DFT (r2SCAN) run on orthorhombic SrCaFeAlO5 (space group P2_12_12_1, orthorhombic) finished: overpotential for water oxidation to O₂ = 0.45 V, free energy change from *OH to *O = 1.65 eV, OH adsorption free energy = -0.06 eV, absolute deviation of the OH* → O* reaction free energy from 1.6 eV = 0.05 eV
r²SCAN+U run on spinel MnFe2O4 (space group Fd-3m) finished: overpotential for water oxidation to O₂ = 0.55 V, free energy change from *OH to *O = 1.78 eV, OH adsorption free energy = 1.65 eV
DFT (r2SCAN) run on W18O53(O2) (space group P-1) finished: overpotential for water oxidation to O₂ = 1.06 V, free energy change from *OH to *O = 2.23 eV, OH adsorption free energy = 2.29 eV, absolute deviation of the OH* → O* reaction free energy from 1.6 eV = 0.63 eV
DFT (r2SCAN) run on inverse spinel CuFe2O4 (space group Imma, orthorhombic), face: (0 0 1) finished: overpotential for water oxidation to O₂ = 0.83 V, free energy change from *OH to *O = 1.31 eV, OH adsorption free energy = 0.97 eV
r²SCAN+U run on monoclinic RhVO4 (space group C2/m, monoclinic) finished: overpotential for water oxidation to O₂ = 0.27 V, free energy change from *OH to *O = 1.50 eV, OH adsorption free energy = 0.63 eV, absolute deviation of the OH* → O* reaction free energy from 1.6 eV = 0.10 eV
r²SCAN+U run on VP2O7 (space group P-1), face: (0 1 0) finished: overpotential for water oxidation to O₂ = 0.98 V, free energy change from *OH to *O = 1.03 eV, OH adsorption free energy = 0.91 eV
DFT (r2SCAN) run on triclinic ZnV7O17 (space group P-1, triclinic) finished: overpotential for water oxidation to O₂ = 0.82 V, free energy change from *OH to *O = 1.28 eV, OH adsorption free energy = 1.45 eV
r²SCAN+U run on monoclinic Sr2CoWO6 finished: overpotential for water oxidation to O₂ = 0.54 V, free energy change from *OH to *O = 1.76 eV, OH adsorption free energy = -0.11 eV, absolute deviation of the OH* → O* reaction free energy from 1.6 eV = 0.16 eV